| compound | space group | system | theory | volume [Å³/atom] |
|---|---|---|---|---|
| trigonal CdHgSSe | P3m1 | (0001) plane strained biaxially by -1.6% | PBEsol | 26 |
| triclinic C16H15 | P-1 | - | r2SCAN+D3(BJ) | 9 |
| trigonal Zr3TaSi2 | P-3m1 | - | r²SCAN | 18 |
| rhombohedral CoAgAl6 | R3m | - | PBEsol | 15 |